Calculated properties

Formula; Space group; Theory; Density of states at the Fermi energy [per eV per atom]
Ba3YTe4; No. 65; r2SCAN+rVV10; 0.31
ScTi2Rh3; No. 123; r2SCAN; 0.85
DyNi4Si; No. 65; r2SCAN; 0.58
Hf3Ni12Sn; P4/mmm; r2SCAN; 0.10